DFT results

| Formula | Space group | Theory | Remark | Mixing enthalpy with respect to Imm2 MgCdZnS3 and Imm2 MgCdZnSe3 [meV atom⁻¹] |
|---|---|---|---|---|
| monoclinic MgCdZnSeS2 | C2, no. 5 | LDA | doubtful: it includes the strain energy of another functional's geometry | 0.963 |